| formula | system | method | remark | result |
|---|---|---|---|---|
| bare W(110) versus methylated amorphous SiO2 (a model of SiOCH), with 2.8 Si-CH3 and 1.4 OH per nm² | initial uptake of bis(ethylcyclopentadienyl)ruthenium after the inhibitor butanal (100 Pa; a layer with a one-molecule gap in each cell wherever it stays), precursor at 10 Pa | transition-state theory on r2SCAN+rVV10 (no better than guessing on published processes) | this method missed its lab check on sticking probabilities; first steps on ideal surfaces, not a film's selectivity; one patch of a glass that a learned potential made; the slab may have a lower form; this approach missed its lab check on selectivity; uptake on SiOCH may be too high; uptake on W(110) may be too high | log10 of the uptake rate ratio of W(110) to SiOCH at 250 °C 18.2; log10 of the uptake rate ratio of W(110) to SiOCH at 350 °C 14.6 |
| (2×2)-O_hcp/Ru(0001) at θ_O = 0.25 | O atom (bonded to C and Si; one of 2 alike) of intact adsorbed Si(OEt)4, coverage 0.99 per nm² | r2SCAN ΔSCF on r2SCAN+rVV10 geometries | its lab check passed, but had no case like this; the hole is probably overscreened in this small cell | O 1s core-level binding energy (CLBE, Fermi-level reference, aligned to one measured peak) 532.61 eV |
| clean (110) surface of RuAl | surface Ru atom (bonded to H, 6 Al and 4 Ru, and to C and Al of the adsorbate; 0.2 Å above the adsorbate-free surface's top heavy atom) beside intact adsorbed AlEt3, coverage 1.00 per nm² | r2SCAN+rVV10 | - | bond length d(Ru-H) 2.02 Å; distance from Ru to its nearest bonded Al neighbour 2.56 Å; Ru-Al bond length (max) 2.69 Å; smallest bond length d(Ru–Ru) 2.93 Å; max. Ru-Ru bond distance 3.13 Å; bond length between surface Ru and adsorbate C 2.52 Å |
| the gas-phase dissociative ionization e⁻ + SiMe(OH)3 → SiMe(OH)2⁺ + OH + 2 e⁻ | - | CCSD(T)//ωB97X-D3(BJ) | not checked against measurements | thermochemical threshold at 0 K 12.19 eV |
| porous organosilicate glass (SiCOH) with two methyl groups to three Si (modelled as Si27C18O45H54) | one N2 molecule, at one cell's lowest site, centred 3.17 Å from the nearest atom of the undisturbed glass, closest contact N to H 2.91 Å | rev-vdW-DF2 on r2SCAN+rVV10 geometries | not checked against measurements; the glass is a bond-switching model | E(host + dissolved gas) − E(host) − E(free gas) -0.24 eV |
| gas-phase reaction HfF4(SMe2) → HfF4 + Me2S | - | a collision-limit estimate on ωB97M(2)//PBE0-D3(BJ) | not checked against measurements | upper bound on log10(k∞/s⁻¹) at 200 °C 9.0; upper bound on log10(k∞/s⁻¹) at 300 °C 10.5; upper bound on log10(k∞/s⁻¹) at 400 °C 11.5 |
| splitting of CHNH<sub>2</sub>* into NH<sub>2</sub>* + CH* on the mixed aluminum/scandium-terminated Al<sub>3</sub>Sc(111) surface | - | harmonic transition-state theory on r2SCAN+rVV10//rev-vdW-DF2 | the same calculation in rev-vdW-DF2 missed its lab check on barriers | log10(k<sub>1</sub>/s⁻¹), forward step, T = 200 °C 1.9; log10(k<sub>1</sub>/s⁻¹), forward step, T = 300 °C 4.0; log10(k<sub>1</sub>/s⁻¹), forward step, T = 400 °C 5.5; log10 of the backward rate constant in site⁻¹ s⁻¹ at 300 °C and unit coverages -1.8 |
| single Hf adatom on the Si-terminated (021) surface of C49-HfSi<sub>2</sub> | ideal cut | RPBE | not checked against measurements; another, rearranged cut of this plane is lower; this ideal face wouldn't be stable in equilibrium | E<sub>form</sub>^eff (T = 300 °C, vs. bulk crystal at exact stoichiometry) 1.84 eV |
| hydrogen-terminated silicon (111) with one Si-H bond per top-layer atom | etch step (*Si)SiH3 + H(g) → *Si• + SiH4(g) (H• breaking the last Si-Si back bond), 1.15 nm² cell | HSE06-D3(BJ)//r2SCAN+rVV10 with a CCSD(T) cluster correction | this method missed its lab check on barriers; no saddle was found; semilocal DFT tends to lower or remove radicals' barriers | effective barrier (largest energy rise from an earlier to a later state along the pathway, including desorption) 0.21 eV |
| NH<sub>3</sub>⁺ + AgCl + 2e⁻ fragmentation channel of gas-phase AgCl(NH<sub>3</sub>) under electron impact | - | r2SCAN-D4//ωB97X-D3(BJ) | not checked against measurements | thermochemical threshold at 0 K 11.29 eV |
| amorphous In-Ga-Zn-O (In:Ga:Zn = 2:1:1) | O atom (neighbours Ga at 1.88 Å (which has 4 O), In at 2.11 Å (6 O), In at 2.12 Å (6 O); 2.48 Å from the defect) at an O vacancy (charge +1; the missing O was bonded to 1 In, 2 Ga and 1 Zn; nearest metals Ga at 1.8 Å, Ga at 1.9 Å, In at 2.2 Å, Zn at 2.2 Å and In at 3.7 Å) | HSE06 on r2SCAN geometries | not checked against measurements; a learned potential made the glass; this form is never the stable one in HSE06 | A<sub>iso</sub>(¹⁷O) -65.2 MHz; principal ¹⁷O hyperfine coupling constant of smallest magnitude -53.0 MHz; principal ¹⁷O HFCC (middle in magnitude) -53.3 MHz; principal ¹⁷O hyperfine coupling constant of largest magnitude -89.3 MHz |
| appearance of Cl⁺ from gaseous InCl<sub>3</sub> under electron impact (co-products: InCl<sub>2</sub> + 2 e⁻) | - | B2GP-PLYP-D3(BJ)//ωB97X-D3(BJ) | not checked against measurements | thermochemical threshold at 0 K 16.48 eV |